{"compound": "Cd2SiO4", "space_group": "Fddd", "method": "r²SCANh", "atomic volume [Å³ per atom]": 12.4}
{"compound": "tetragonal AgGaS₂", "method": "RPBE", "remark": "the highest of several in any direction", "wavenumber of the LO mode at the zone centre [cm-1]": 354}
{"compound": "diamond-cubic Ge", "space_group": "Fd-3m", "method": "PET-MAD, harmonic, on a structure that the potential relaxed and DFT didn't", "long-wavelength transverse optical (TO) phonon frequency [cm-1]": 286, "wavenumber of the LO mode at the zone centre [cm-1]": 286, "experiment": "zone-centre TO phonon = 302.6 cm⁻¹, zone-centre LO phonon = 38 meV (n-type and p-type, same value, electron tunneling spectroscopy)"}
{"compound": "BeBr2", "space_group": "Ibam", "method": "HSE06+D3", "computed electronic band gap [eV]": 6.55}